Calculated properties

Within G0W0@ωB97X-D3(BJ)//ωB97X-D3(BJ), gaseous Se(NHMe)(NEtMe) (name: (ethylmethylamido)(methylamido)selenium) (remark: not checked against measurements) is found to have an IE of occupied level 14, numbered from the top with degenerate levels merged of 20.9 eV, an IE of occupied level 15, numbered from the top with degenerate levels merged of 21.6 eV, an IE of occupied level 16, numbered from the top with degenerate levels merged of 22.8 eV, an IE of occupied level 17, numbered from the top with degenerate levels merged of 24.1 eV, an IE of occupied level 18, numbered from the top with degenerate levels merged of 27.4 eV and an IE of occupied level 19, numbered from the top with degenerate levels merged of 28.2 eV.

Within r²SCAN+rVV10, the reaction Si-O + H2 → Si-H + H-O of one molecule with one Si-O bond in amorphous SiO2 (low density) (at one 1.61 Å bond picked as typical, with the attacked Si bonded to 4 O, and the leaving O to 2 Si at an angle of 125° to the bond) (remark: this method missed its lab check on reaction energies; the glass is a bond-switching model) is found to have an E(product) − E(empty glass) − E(free molecule) of 1.75 eV.

Within rev-vdW-DF2, an ordered monolayer of the thiol C10H5F17S (R-SH → RS* + H*, R = 1H,1H,2H,2H-perfluorodecyl, H* on a surface anion) on unpassivated (110) face of rutile-structured SnO2 (2.33 molecules per nm², 1 per cell) (remark: this kind of calculation missed its lab check; sensitive to the slab's thickness; such changes were mostly too negative) is found to have a work function shift relative to the uncoated surface, from the vacuum potential step in the absence of band bending of -0.06 eV.

Within HSE06 + one-dimensional multiphonon theory, a B_Si-Si_N pair in beta-silicon nitride (on the N site with 3 Si neighbours at a mean 1.73 Å, net spin 1 μB at charge -1 and 0 μB at charge -2, in a metastable form at charge -2) (remark: one charge is never the lowest (negative U); the same atoms are lower as another defect; such values missed their lab check badly, and real capture can be far faster) is found to have a direct non-radiative multiphonon capture cross-section for electrons at 300 K, defect initially in charge state -1 of 7.7e-20 cm², a direct non-radiative multiphonon capture cross-section for electrons at 150 K, defect initially in charge state -1 of 1.2e-20 cm², a direct non-radiative multiphonon capture cross-section for electrons at 450 K, defect initially in charge state -1 of 1.7e-19 cm², a nonradiative electron capture coefficient at 300 K, direct multiphonon emission, for a center initially in charge state -1 of 1.1e-12 cm³/s and a local Arrhenius activation energy of the electron-capture cross-section σ_n at about 300 K, trap charge -1 before capture of 0.06 eV.

gaseous CoCl2(OH) (name: dichloro(hydroxo)cobalt) was studied in G0W0@ωB97X-D3(BJ)//ωB97X-D3(BJ) (remark: not checked against measurements), where its IE of occupied level 7, numbered from the top with degenerate levels merged equals 12.3 eV, its IE of occupied level 8, numbered from the top with degenerate levels merged equals 12.4 eV, its IE of occupied level 9, numbered from the top with degenerate levels merged equals 12.5 eV, its IE of occupied level 10, numbered from the top with degenerate levels merged equals 13.0 eV, its IE of occupied level 11, numbered from the top with degenerate levels merged equals 13.1 eV and its IE of occupied level 12, numbered from the top with degenerate levels merged equals 13.4 eV.

Within PBEsol (partly with r²SCAN force constants) + T-matrix and Boltzmann transport, Mg_Hf in monoclinic hafnium oxide (charge +1, 1 unpaired electron, no free-carrier scattering, 1e20 defects/cm³, averaged over directions) (remark: the same calculation in r2SCAN missed its lab check on dopants that give free carriers; the defect's scattering is probably a little low; leaves out scattering by the defect's spin or reorientation; the host's anharmonic force constants fit less well than usual; rough, as a distortion around the defect is nearly unstable) is found to have a κ_L at 200 K of 10.7 W/(m K), a κ_L at 400 K of 6.56 W/(m K) and a κ_L at 600 K of 4.90 W/(m K).

Interstitial Ag in GaAlSb2 (P-4m2) (an ordered alloy) was studied in r²SCAN+rVV10 (remark: the guest may have taken a host atom's site), where its shortest Ag–Ga bond length, q = -1 equals 2.55 Å.

gaseous CuCp (name: (cyclopentadienyl)copper) was studied in binary-encounter-Bethe (BEB) theory on G0W0 levels//ωB97X-D3(BJ) (remark: not checked against measurements), where its rate coefficient for ionization by electron impact (Maxwell–Boltzmann distribution, k_BT_e = 2 eV) equals 8e-16 m³/s, its rate coefficient for ionization by electron impact (Maxwell–Boltzmann distribution, k_BT_e = 3 eV) equals 4.7e-15 m³/s, its rate coefficient for ionization by electron impact (Maxwell–Boltzmann distribution, k_BT_e = 5 eV) equals 2.4e-14 m³/s and its rate coefficient for ionization by electron impact (Maxwell–Boltzmann distribution, k_BT_e = 10 eV) equals 1.1e-13 m³/s.

Within PBEsol on HSE06 geometries, Cr_C in carbon (Fd-3m) (charge -1, spin 1/2, about D2d symmetry, nucleus: C with 4 C at 1.53 to 1.55 Å, 3.91 Å from the atom with the most spin, mean of 4 alike) is found to have an isotropic ¹³C hyperfine coupling constant of 1.34 MHz, a dipolar part of the ¹³C hyperfine interaction, (A∥ − A_iso)/2 of 0.48 MHz and a Voronoi atomic spin population ρ of 0.002 electrons.

Within DD-PBE0 on HSE06 geometries, a Sn_Ge-H_i pair in germanium-I (at the measured lattice, charge 0, spin 1/2, about C3v symmetry, nucleus: Ge with 4 Ge at 2.45 Å, 4.11 Å from the atom with the most spin, mean of 3 alike) (remark: this charge is never the stable one; sensitive to the k-mesh) is found to have a Voronoi atomic spin population ρ of 0.021 electrons.

Within HSE06 ΔSCF on r²SCAN geometries, an O atom (neighbours In at 2.15 Å (which has 5 O), In at 2.17 Å (5 O), In at 2.27 Å (6 O), In at 2.38 Å (6 O); 2.65 Å from the defect) at an O vacancy (charge +2; the missing O was bonded to 4 In; nearest metals In at 2.2 Å, In at 2.4 Å, In at 2.5 Å, In at 2.8 Å and Zn at 3.3 Å) in amorphous indium gallium zinc oxide with an atomic ratio of In:Ga:Zn = 3:1:1 (remark: not checked against measurements; a learned potential made the glass; includes a lasting rearrangement of the glass; without the cell's charged background, about 0.2 eV higher per unit of positive charge) is found to have an O 1s XPS binding energy shift vs. the mean over O atoms in the defect-free film of 0.36 eV.

An O atom (bonded to 1 Ga and 2 Zn; to 1 Ga and 3 Zn without the defect; 3.33 Å from the defect) at interstitial H (charge -1; as a hydroxyl; nearest metals Zn at 2.5 Å, Ga at 2.6 Å, Ga at 2.6 Å, Zn at 2.7 Å and Zn at 2.9 Å) in amorphous ternary oxide containing gallium and zinc in a mole ratio of 1 to 1 was studied in r²SCAN (remark: not checked against measurements; a learned potential made the glass; metals trap two of the electrons; without the cell's charged background, about 0.2 eV higher per unit of positive charge; with the core hole its sign may differ), where its O 1s XPS binding energy shift (initial-state approximation) referenced to the mean of all O sites in the defect-free film equals -0.32 eV and its change in the atom's initial-state O 1s binding energy on introducing the defect equals -0.63 eV.

The pair formed by an off-center F_Mo substitutional defect and an interstitial B atom in molybdenum (Im-3m) (108-site supercell) was studied in RPBE on rescaled r²SCAN geometries (remark: not checked against measurements; may include binding to the vacancy beside F; the interaction reaches far, so further shells and periodic images may matter; only an order of magnitude, with no vibrational entropy), where its log₁₀ K_eq for the pairing reaction X + Y ⇌ XY at 100 °C (dilute limit, concentrations normalized per host atom) equals 22.6 and its log₁₀ K_eq for the pairing reaction X + Y ⇌ XY at 400 °C (dilute limit, concentrations normalized per host atom) equals 12.4.

Within harmonic transition-state theory on rev-vdW-DF2, the conversion of adsorbed Hf(CH3)2 and adsorbed hydrogen into adsorbed Hf(CH3) and adsorbed CH4 on Hf/N-terminated HfN(100) (remark: this method missed its lab check on barriers; only an estimate, as no saddle converged) is found to have a 200 °C forward rate constant per site at unit coverages, log10(k/s⁻¹) of -0.3, a 300 °C forward rate constant per site at unit coverages, log10(k/s⁻¹) of 2.4, a 400 °C forward rate constant per site at unit coverages, log10(k/s⁻¹) of 4.2 and a lg(k_rev/s⁻¹) at 300 °C, site-normalised, unit coverages of 11.9.

Within harmonic transition-state theory on RPBE//rev-vdW-DF2, the reaction NiCp(NO)* → Ni(cyclo[CCHCHCHCH])(NO)* + H* on Ni/Si-terminated NiSi(010) (axes b < a < c) is found to have a log10 of the rate constant of the forward reaction in s⁻¹ at 200 °C of -2.7, a log10 of the rate constant of the forward reaction in s⁻¹ at 300 °C of -0.1, a log10 of the rate constant of the forward reaction in s⁻¹ at 400 °C of 1.8 and a log10 of the probability of reaction per surface impingement from the gas at 300 °C of -6.2.

the Si3H8* → SiH3SiH2SiH2* + H* step on Si-terminated CoSi2(111) at a 1,4-diisopropyl-1,4-diazabutadiene (iPr-dad) precoverage of 0.7 nm⁻² (1.49 nm² cell, iPr-dad: 1,4-diisopropyl-1,4-diazabutadiene) was studied in optB88-vdW//rev-vdW-DF2 (remark: the same calculation in rev-vdW-DF2 missed its lab check on clean surfaces' barriers), where its activation energy from the adsorbed reactant equals 0.62 eV and its transition-state energy referenced to the vapour-phase reactant equals -0.21 eV.

Rh diffusion by exchange with a vacancy in titanium (P6_3/mmc) (on Ti's site, paired with a vacancy of Ti) was studied in optB86b-vdW on r²SCAN geometries (remark: the same calculation in r2SCAN missed its lab check on differences between solutes; a lower path may be missing), where its diffusion activation energy at the equilibrium vacancy concentration equals 2.65 eV and its activation energy of diffusion at a fixed vacancy concentration equals 0.47 eV.

Within B3LYP-D4/C-PCM, the first intermediate in the aqueous cleavage of the Si-O bond of Si(OH)2-O in the ring Si(OH)2O(SiH2O)3 (a cluster model of SiO2) by H3PO4 with H3O⁺ (3 further explicit waters, etchant at 1 mol/L, its parts already together, associative path; at this point: adduct) is found to have a Si-O bond distance (bond to the leaving group) of 1.638 Å.

Within LAK on r²SCAN geometries, an O atom (bonded to 3 Ga; 2.72 Å from the defect) at interstitial H (charge -1; as H on metal; nearest metals Ga at 1.5 Å, Ga at 2.5 Å, Ga at 3.0 Å, Ga at 3.1 Å and Ga at 3.3 Å) in amorphous ternary oxide containing indium and gallium in a mole ratio of 1 to 2 (remark: such values missed their lab check; a learned potential made the glass; usually not the lowest form at this charge) is found to have a ¹⁷O quadrupolar coupling constant C_Q of 5.39 MHz.

Within DD-r²SCAN, a B_Si-Ga_Si pair in diamond cubic silicon (net spin 1 μB at charge -1 and 0 μB at charge -2) (remark: the pair isn't bound at some charges; such values missed their lab check) is found to have an E_em for electron capture at q = -1 (vertical, if radiative) of 0.52 eV and an E_abs for hole photoemission to the valence band from q = -1 (vertical) of 0.63 eV.

A N_O-S_O pair in β-gallium oxide (C2/m) (charge +3, at a 3-fold site of O, C1 symmetry, local vibrational mode: the only one, shared by the defect's N and S) was studied in HSE06 at r²SCAN's lattice (remark: its lab check passed, but had no case like this), where its harmonic vibrational frequency (80-site supercell, single k-point) equals 916 cm^-1.

Within LDA, zincblende Al0.67Sc0.33N with 8.33% of the cations replaced by Si and 8.33% of the anions by C (stress-free, one quasi-random Al28Sc16Si4C4N44 cell) (remark: the same calculation in HSE06 missed its lab check) is found to have a calculated band gap (counting any defect levels) of 1.67 eV.

polar Pca2₁ ZrO2 containing La on 6.25% of cation sites together with compensating O-site vacancies on 1.56% of O sites ((001) film at -1% biaxial strain, one quasi-random Zr30La2O63 cell, uniform polarization reversal with oxygen crossing the cation planes, through Pbcm) was studied in GGA-PBEsol (remark: not checked against measurements), where its polarization reversal barrier equals 124.9 meV per formula unit, its energy difference between the reversed and initial states at fixed dopant positions equals 4.2 meV per formula unit and its ½ΔP on switching, c-axis component equals 65.2 μC/cm².

The band of the bend of OH bonded to two Al (the 4th highest in wavenumber of 4 such; one mode per cell) at the reacting site after the step O-H* + Si(nPr)Cl3 → O-Si(nPr)Cl2* + HCl on OH-terminated α-Al2O3(0001) with 15.3 bridging OH nm⁻² (1.4 nm² cell) was studied in GGA-PBEsol (remark: not checked against measurements; the product may have lower forms; less sure, as it couples to atoms that were held), where its infrared intensity per cell for polarization perpendicular to the surface equals 30 km/mol.